PbDy2Te4 (P2/m) by r2SCAN => lattice thermal conductivity along the a axis at room temperature from the Boltzmann transport equation with r2SCAN 1.08 W/m·K, κph(300 K) parallel to b from the Peierls–Boltzmann equation at the r²SCAN level 1.36 W/m·K, c-axis lattice thermal conductivity at room temperature from the Boltzmann transport equation with r2SCAN 0.94 W/m·K, Λ at κ_cum/κL = 0.5 (r2SCAN phonon BTE, 300 K) 18.7 nm, directionally averaged lattice thermal conductivity κl at room temperature for a monoisotopic composition (Peierls–Boltzmann equation, r2SCAN) 1.10 W/m·K, 4-phonon to total scattering rate ratio for heat-carrying modes (phonon BTE, r2SCAN, 300 K) 11.6 %
actinium nitride (AcN) (P6_3mc) by r²SCAN+rVV10 => lattice thermal conductivity along the a axis at room temperature from the Boltzmann transport equation with r2SCAN 19.93 W/m·K, κph(300 K) parallel to b from the Peierls–Boltzmann equation at the r²SCAN level 19.93 W/m·K, c-axis lattice thermal conductivity at room temperature from the Boltzmann transport equation with r2SCAN 26.71 W/m·K, Λ at κ_cum/κL = 0.5 (r2SCAN phonon BTE, 300 K) 49.5 nm, directionally averaged lattice thermal conductivity κl at room temperature for a monoisotopic composition (Peierls–Boltzmann equation, r2SCAN) 22.21 W/m·K, 4-phonon to total scattering rate ratio for heat-carrying modes (phonon BTE, r2SCAN, 300 K) 5.2 %
CaAl2SiN4 (I-42m) by r2SCAN => lattice thermal conductivity along the a axis at room temperature from the Boltzmann transport equation with r2SCAN 43.43 W/m·K, κph(300 K) parallel to b from the Peierls–Boltzmann equation at the r²SCAN level 43.43 W/m·K, c-axis lattice thermal conductivity at room temperature from the Boltzmann transport equation with r2SCAN 31.19 W/m·K, Λ at κ_cum/κL = 0.5 (r2SCAN phonon BTE, 300 K) 100.2 nm, directionally averaged lattice thermal conductivity κl at room temperature for a monoisotopic composition (Peierls–Boltzmann equation, r2SCAN) 40.03 W/m·K, 4-phonon to total scattering rate ratio for heat-carrying modes (phonon BTE, r2SCAN, 300 K) 6.8 %
Ag2ZnSiTe4 (I-4) by r²SCAN+rVV10 => lattice thermal conductivity along the a axis at room temperature from the Boltzmann transport equation with r2SCAN 1.04 W/m·K, κph(300 K) parallel to b from the Peierls–Boltzmann equation at the r²SCAN level 1.04 W/m·K, c-axis lattice thermal conductivity at room temperature from the Boltzmann transport equation with r2SCAN 0.96 W/m·K, Λ at κ_cum/κL = 0.5 (r2SCAN phonon BTE, 300 K) 33.1 nm, directionally averaged lattice thermal conductivity κl at room temperature for a monoisotopic composition (Peierls–Boltzmann equation, r2SCAN) 1.02 W/m·K, 4-phonon to total scattering rate ratio for heat-carrying modes (phonon BTE, r2SCAN, 300 K) 25.8 %
ScAl2CON (R-3m) by r2SCAN => lattice thermal conductivity along the a axis at room temperature from the Boltzmann transport equation with r2SCAN 32.46 W/m·K, κph(300 K) parallel to b from the Peierls–Boltzmann equation at the r²SCAN level 32.46 W/m·K, c-axis lattice thermal conductivity at room temperature from the Boltzmann transport equation with r2SCAN 21.40 W/m·K, Λ at κ_cum/κL = 0.5 (r2SCAN phonon BTE, 300 K) 96.2 nm, directionally averaged lattice thermal conductivity κl at room temperature for a monoisotopic composition (Peierls–Boltzmann equation, r2SCAN) 28.79 W/m·K, 4-phonon to total scattering rate ratio for heat-carrying modes (phonon BTE, r2SCAN, 300 K) 3.8 %
CsYZnTe3 (Cmcm) by r²SCAN+rVV10 => lattice thermal conductivity along the a axis at room temperature from the Boltzmann transport equation with r2SCAN 1.95 W/m·K, κph(300 K) parallel to b from the Peierls–Boltzmann equation at the r²SCAN level 0.55 W/m·K, c-axis lattice thermal conductivity at room temperature from the Boltzmann transport equation with r2SCAN 1.23 W/m·K, Λ at κ_cum/κL = 0.5 (r2SCAN phonon BTE, 300 K) 11.7 nm, directionally averaged lattice thermal conductivity κl at room temperature for a monoisotopic composition (Peierls–Boltzmann equation, r2SCAN) 1.25 W/m·K, 4-phonon to total scattering rate ratio for heat-carrying modes (phonon BTE, r2SCAN, 300 K) 11.6 %
Zn2TeSe (R3m) by r²SCAN+rVV10 => lattice thermal conductivity along the a axis at room temperature from the Boltzmann transport equation with r2SCAN 12.24 W/m·K, κph(300 K) parallel to b from the Peierls–Boltzmann equation at the r²SCAN level 12.24 W/m·K, c-axis lattice thermal conductivity at room temperature from the Boltzmann transport equation with r2SCAN 11.53 W/m·K, Λ at κ_cum/κL = 0.5 (r2SCAN phonon BTE, 300 K) 101.0 nm, directionally averaged lattice thermal conductivity κl at room temperature for a monoisotopic composition (Peierls–Boltzmann equation, r2SCAN) 12.53 W/m·K, 4-phonon to total scattering rate ratio for heat-carrying modes (phonon BTE, r2SCAN, 300 K) 17.6 %
AgZn2AlTe4 (I-42m) by r²SCAN+rVV10 => lattice thermal conductivity along the a axis at room temperature from the Boltzmann transport equation with r2SCAN 4.67 W/m·K, κph(300 K) parallel to b from the Peierls–Boltzmann equation at the r²SCAN level 4.67 W/m·K, c-axis lattice thermal conductivity at room temperature from the Boltzmann transport equation with r2SCAN 4.09 W/m·K, Λ at κ_cum/κL = 0.5 (r2SCAN phonon BTE, 300 K) 143.9 nm, directionally averaged lattice thermal conductivity κl at room temperature for a monoisotopic composition (Peierls–Boltzmann equation, r2SCAN) 4.53 W/m·K, 4-phonon to total scattering rate ratio for heat-carrying modes (phonon BTE, r2SCAN, 300 K) 22.0 %